Simulation summary

Task: estimate the rev-vdW-DF2 result for a neutral vacancy on the Zr sublattice in tetragonal ZrTaSi (P4/nmm) (vs. pure elements, 24 atoms/cell) (remark: doubtful: it includes the strain energy of another functional's geometry).
Answer: energy of formation 4.89 eV

Q: What does r2SCAN+D3(BJ) give for a free-standing 2D crystal of rhombohedral NiPSe3 (nickel phosphorus triselenide) (R-3) (layer number N = 1) (remark: not the ground state)?
A: The electron affinity χ is 4.69 eV.

Task: estimate the PBEsol result for a (010) thin film of YbF3 (ytterbium fluoride) (~10 Å thick).
Answer: work function φ 8.36 eV

Q: What does OFR2 give for a neutral vacancy on the Ga sublattice (site 4 of 4) in monoclinic Ga4AlAsSb4 (Cm) (vs. pure elements, 30 atoms/cell) (remark: doubtful: it includes the strain energy of another functional's geometry)?
A: The energy of formation is 2.53 eV.

Task: estimate the r2SCAN result for Sb substituting for Pb in Y3PbC (Pm-3m) (1 in 8).
Answer: unit-cell parameter a 4.904 Å, avg. dopant–NN distance (12 neighbors) 3.457 Å and relative change in mean atomic volume -0.348 %

Q: What does PBEsol give for a neutral Mg vacancy (site 1 of 2) in Mg2HfTiN4 (P2/m) (32-atom cell) (remark: doubtful)?
A: The net μ_spin per cell is 0.142 μ_B and the largest atomic spin magnetic moment is 0.017 μ_B.

Q: What does r2SCAN give for a neutral interstitial C atom in rhombohedral TiV3O6 (R3m) (simulation box of 30 atoms)?
A: The electronic density of states near the Fermi level (within about 0.4 eV) is 0.281 states/eV per atom, the electron spin polarization in an energy window around EF is 7.35 % and the net μ_spin per cell is 4.287 μ_B.

Task: estimate the r2SCAN result for Ag3Ga2AlSe6 (I-4).
Answer: unit-cell parameter a 6.007 Å, lattice parameter c 32.93 Å, calculated density 5.387 g cm⁻³, mean NN distance 2.470 Å and average distance d_avg from Se to the 4 nearest atoms 2.534 Å

Q: What does r2SCAN give for the (010) surface of YGe2NbO6 (Amm2) (12.4 Å film)?
A: The surface energy per unit area is 0.61 J m⁻².

Task: estimate the HSE06 result for a substitutional Al impurity at the Pt site (site 3 of 4) in tetragonal Pt9InSn2 (P4/mmm) (on 1 of 36 sublattice sites).
Answer: electronic density of states near the Fermi level (within about 0.4 eV) 0.260 states/eV per atom

Q: What does r2SCAN give for Cu substituting for Ir in Mo3Ir (Pm-3n) (1 in 8)?
A: The substitution energy is 0.87 eV.

Task: estimate the PET-OMat-S (machine-learned potential) result for rhombohedral Ni2Se3 (R-3c).
Answer: bulk modulus 97 GPa